| Formula | Space group | Theory | Remark | Result |
|---|---|---|---|---|
| As₂CoU | P4/nmm, tetragonal | r²SCAN | - | avg. Bader charge (U) 1.59 e; avg. Bader charge (Co) -0.03 e; avg. Bader charge (As) -0.78 e |
| As₂SeTeZr₂ | Imm2, orthorhombic | r²SCAN | - | shear elastic modulus 63.4 GPa; E 155 GPa; Poisson's ratio ν 0.22; theoretical density 6.82 g/cc; inverse volume compressibility 91.9 GPa; universal elastic anisotropy (AU) 0.36 |
| Al₂S₄Yb | Cccm, orthorhombic | HSE | - | theoretical band gap Eg 3.3 eV |
| α-ITe | P1̄, triclinic | r²SCAN+rVV10 | - | energy separation ΔE to the next valence band 0.09 eV |
| CrN₄NdY | P2₁/m, monoclinic | r²SCAN | 4f levels left out | E_above_hull 40 meV atom⁻¹; theoretical density 5.78 g/cc |
| AgLa₃O | Pnma, orthorhombic | r²SCAN+rVV10 | - | average volume per atom 25 Å^3/atom |
| NiRh₅Zn₄ | P4/mmm, tetragonal | r²SCAN | - | width of the hyperbolic region 0.00 eV; mean interband ε″ (800–2500 nm) 33 |
| CoPt₆Zn₅ | Immm, orthorhombic | r²SCAN | - | theoretical band gap Eg 0.0 eV |
| BaHoIO₆ | P312, trigonal | HSE | 4f levels left out | theoretical Eg^dir 4.13 eV; theoretical band gap including spin-orbit coupling 4.12 eV; theoretical Eg^dir (with SOC) 4.12 eV |
| Y(OH)2F | P21/m | r²SCAN | - | E_above_hull 0.0 meV atom⁻¹; E_coh 5.21 eV atom⁻¹; theoretical density 4.10 g/cc |
| Ca₂Mg₆Sn₃ | P6̄2m, hexagonal | r²SCAN | - | average volume per atom 27 Å^3/atom |
| Na₄Ra₃Sb₄ | Immm, orthorhombic | r²SCAN+rVV10 shifted to the HSE06 gap | - | refractive index for 589 nm light polarised parallel to the a-axis 3.26; n (E ∥ b, λ = 589 nm) 3.68; n (E ∥ c, λ = 589 nm) 3.42 |
| Al₂Fe₂HfIr₂Ti | P4̄m2, tetragonal | r²SCAN | - | nearest-neighbour bond length d(Fe–Al) 2.59 Å; nearest-neighbour bond length d(Ir–Al) 2.59 Å; nearest-neighbour bond length d(Ti–Fe) 2.59 Å; nearest-neighbour bond length d(Ti–Ir) 2.59 Å; nearest-neighbour bond length d(Hf–Ir) 2.65 Å |
| La₂MgP₄Pt₃ | P4̄m2, tetragonal | r²SCAN | - | avg. Bader charge (La) 1.64 e; avg. Bader charge (Mg) 1.63 e; avg. Bader charge (Pt) -0.78 e; avg. Bader charge (P) -0.65 e |
| CrLiO₇P₂ | P2₁, monoclinic | r²SCAN+U | - | second-order elastic constant C46 -16.5 GPa |
| KLiNpSe₃ | P2₁/m, monoclinic | r²SCAN+rVV10 | - | E_above_hull 25 meV atom⁻¹; E_coh 4.16 eV atom⁻¹; theoretical density 5.13 g/cc; ΔEf with SOC -1.561 eV atom⁻¹ |